Calculated properties

Ga3BP4 (P-4m2), +0.75% biaxial strain in the (001) plane
functional: r2SCAN
lowest zone-centre optic mode frequency (negative when imaginary): 95.89 cm^-1

Rb2ZnCdOSe2 (Cm)
functional: r2SCAN
ρ: 4.829 g/cc
mean NN distance: 2.430 angstrom
cell length a: 12.82 angstrom
b-axis lattice constant: 4.187 angstrom
lattice parameter c: 7.841 angstrom
β angle of the conventional unit cell: 121.4 deg

pyrochlore indium disilicate
functional: r2SCAN
formation enthalpy: -2.40 eV/atom

ScAuS2 (R3m)
functional: r2SCANh
computed direct band gap: 2.342 eV

ScRhAu2 (I4/mmm)
functional: PET-OMat-S (machine-learned potential)
remark: without LO-TO splitting
highest-frequency Γ mode without LO–TO splitting: 217 cm^-1

Ir2CoAl3 (P-3m1)
functional: AM05
density of states within about 0.2 eV of the Fermi energy: 0.468 states/eV per atom

CaCdSi2N4 (I-4)
functional: r2SCAN+D4
ε(0): 12.3

Ba2NBr (R-3m)
functional: sX-LDA
computed band gap: 1.53 eV

Au2In2Sb (P-3m1)
functional: PBEsol
mean atomic volume: 23.5 Å³ per atom

ScAuF4 (P4/mmm)
functional: DD-PBE0
computed band gap: 3.97 eV

Sc3InN4 (Pm-3m), at 6 GPa
functional: PET-OMat-S (machine-learned potential)
Tr(κ_L)/3 at 300 K: 19.25 W m⁻¹ K⁻¹
average lattice thermal conductivity of the isotopically pure crystal at 300 K: 19.26 W m⁻¹ K⁻¹

Mg2CuGaSe4 (I-42m), [110] axis strained uniaxially by +0.8%
functional: PBEsol
mean atomic volume: 23.8 Å³ per atom